According to the RPA on the volume (on r²SCAN's orbitals), half-Heusler LiZnAs (F-43m) has a V_0 (RPA) of 17.39 Å³/atom.